{"compound": "β-BeO", "lab value": "density = 2.69 g/cm³ (β, tetragonal, theoretical density, high-temperature phase); BeO (P63mc): cohesive energy = 1172 kJ/mol (heats of formation)", "method": "DFT-r2SCAN", "density [g/cm³]": 2.92, "energy above competing phases [meV/atom]": 15, "cohesive energy [eV/atom]": 6.28}
{"compound": "Rb₃I₂Cl₃", "space_group": "Cmcm, orthorhombic", "method": "DFT-PBE", "density [g/cm³]": 2.41, "energy above competing phases [meV/atom]": 26, "cohesive energy [eV/atom]": 2.62}